[DFT (r2SCAN)] Rb3Cu2ZnF9 [Cmcm]: average volume per atom = 13.9 Å³ per atom
[DFT (r2SCAN)] Ir4Si5 [P-4c2]: mass per unit volume = 11.29 g cm⁻³, cohesive energy of the solid = 6.44 eV/atom
[DFT (r2SCAN)] CaScAsF2 [P3m1] (remark: with a line 97% as strong at 128 cm⁻¹): strongest IR peak position = 172 cm⁻¹
[r2SCAN+U] SrFeP2O7 [P2_1/c]: average volume per atom = 12.9 Å³ per atom
[DFT (r2SCAN)] TiNbB4 [P6/mmm]: formation energy from the elements = -0.95 eV/atom
[DFT (r2SCAN)] AlN [F-43m]: r2SCAN electronic dielectric constant = 4.26; vs experimental value: electronic permittivity = 4.2 (zinc blende)
[DFT (r2SCAN)] Y3GeS2 [P3_112], (11-22) surface plane: E_vac − E_F = 2.99 eV
[HSE06+D3] Na2PtTe2 [Immm]: magnetization M = 0.00 μ_B/atom
[r2SCAN+rVV10] SbBr4 [Fd-3m], (111) surface plane: E_vac − E_F = 5.85 eV
[DFT (PBEsol)] Y4BS3 [Cmmm], (021) surface plane: E_vac − E_F = 3.01 eV
[PBEsol, with HSE06's band energies] Ga2AlP3 [P6_3mc], carriers: holes: relative contribution of acoustic modes to the resistivity of holes, to the nearest 5% = 10 %, valence-band DOS mass m*_DOS based on HSE06 band energies = 0.78 m0
[DFT (r2SCAN)] Ni2CrMoO8 [Amm2], (101) surface: surface energy σ = 0.59 J m⁻²
[r2SCAN, from the optical spectrum] Sr2AlRhO6 [P6_3/mmc]: ħω_p (Drude) = 1.12 eV
[HSE06, on the structure from r2SCAN+U, of the electrons alone, at long wavelengths] Gd2CuO4 [I4/mmm]: birefringence = 0.268, real part of the refractive index = 2.166
[r2SCAN+rVV10] CaAl2Sb2 [R-3m]: formation energy from the elements = -0.52 eV/atom
[r2SCAN, on the structure from HSEsol, of the electrons alone, at long wavelengths] CdAlSiAs3 [P21]: index of refraction computed with r²SCAN = 3.143, birefringence Δn (r2SCAN) = 0.058